Simulation summary

Calculations on the lead iron tin oxide PbFe2SnO6 [P4/mmm, #123] with DFT (PBE) yield a volume of 11.5 Å³/atom.

With DFT (r2SCAN), we obtain for ordered In0.5Ga0.5N [P3m1, #156] a volume of 13.5 Å³/atom.

With r²SCAN+rVV10, we obtain for CHf2N [C2/m, #12] (C2/m order) (remark: doubtful: it includes the strain energy of another functional's geometry) a formation energy of -1.69 eV/atom.

Calculations on 3C-CSi (+1% biaxial strain in the (001) plane, other dimensions held) with Tersoff (force field) yield an energy relative to the unstrained cell of 3.415 meV/atom and a mean in-plane stress, positive in tension of 5.314 GPa.